Computed values

Q: What does r2SCAN meta-GGA give for the (112) surface of UPtZn [Pnma]?
A: The surface energy γ is 1.38 J m-2.

Task: estimate the r2SCAN meta-GGA result for the (110) surface of InIrO4 [P2/c].
Answer: surface energy γ 1.05 J m-2

Task: estimate the RPBE result for WAl [Fd-3m, #227] (slab: large).
Answer: adsorption energy of CO calculated with the RPBE functional -1.785 eV

Task: estimate the r2SCAN meta-GGA result for the (11-20) surface of Ca4PtO6 [R-3c].
Answer: surface energy γ 0.99 J m-2

Q: What does HSE06 hybrid DFT give for Li2Sn3(P2O7)2 [P-1]?
A: The E_f is -2.06 eV atom⁻¹.

Task: estimate the r2SCAN meta-GGA result for Tb2Er3Si4 [P21/c] (remark: 4f moments left out; the magnetic order is undecided).
Answer: largest local moment 0.07 Bohr magnetons, magnetisation μ0M 0.05 T, abs((N_↑ − N_↓)/(N_↑ + N_↓)) at EF 6 % and ferromagnetic stabilization energy relative to the lowest competing magnetic order 2 meV per magnetic atom

Task: estimate the r2SCAN meta-GGA result for Sc16H [P-3m1, #164] (no spin).
Answer: density 3.01 g/cc, cohesive energy of the solid 3.95 eV atom⁻¹ and density of states at the Fermi level 1.898 per eV per atom

Task: estimate the r2SCAN+rVV10 result for Sn2Se5 [P1].
Answer: E_f -0.16 eV atom⁻¹

Task: estimate the r2SCAN meta-GGA result for the (010) facet of Sr2Zn3O5 [Immm, #71].
Answer: surface energy γ 0.85 J m-2

Q: What does r2SCAN meta-GGA give for the (0001) facet of Zr6N [P-3m1, #164] (remark: on the first side of (0001), next to Zr)?
A: The H2O dissociated-state energy with the fragments next to each other (r2SCAN meta-GGA) is -3.95 eV.

Q: What does r2SCAN meta-GGA give for Sr4Rh [Cmce]?
A: The V/N is 44.8 Å³ per atom.

Task: estimate the r2SCAN meta-GGA result for a dilute Pb solute in V3GaC [Cmcm].
Answer: solution energy of Pb on the Ga site 1.53 eV, solution energy of Pb on the Ga site at saturation 1.53 eV and misfit volume of substitutional lead on the gallium sublattice 8.8 Å3

Task: estimate the r2SCAN meta-GGA result for BiSb2Te3 [P-3m1, #164].
Answer: E_f -0.11 eV atom⁻¹

Task: estimate the HSE06 hybrid DFT result for Ca2HfO4 [Pbam, #55].
Answer: calculated minimum vertical gap between the valence and conduction bands 5.47 eV and calculated fundamental gap including spin–orbit effects 5.46 eV

Task: estimate the r2SCAN meta-GGA result for YScO2 [R-3m, #166].
Answer: density 4.12 g/cc, energy relative to the most stable decomposition products 68 meV per atom and cohesive energy of the solid 6.62 eV atom⁻¹

Task: estimate the r2SCAN meta-GGA result for Sc4Rh7Ge6 [Im-3m, #229].
Answer: calculated bandgap 0.00 eV